First-principles data

| Compound | Space group | Functional | Maximum static SHG coefficient for parallel polarizations [pm/V] | Powder-averaged static SHG coefficient [pm/V] |
|---|---|---|---|---|
| Ag1 F6 Ge1 Rb1 | No. 149 | r2SCAN, static, by perturbation theory | 0.13 | 0.0875 |